First-principles data

Crystal; Space group; System; Functional; Result
Cl6InKZn; #149; -; HSE06; average electron effective mass 0.63 m0
NaSbV4O12; P-1; +1% biaxial strain in the (001) plane; vdW-DF-cx; calculated energy gap 1.54 eV
BrCoTe; #156; -; rev-vdW-DF2; average electron effective mass 1.33 m0
C4HfSi4Sn; #8; +3% biaxial strain parallel to (001), zero out-of-plane strain; PET-MAD-S 1.6 (machine-learned potential); "elastic strain energy 26.21 meV atom⁻¹; mean in-plane stress (negative in compression) 9.539 GPa"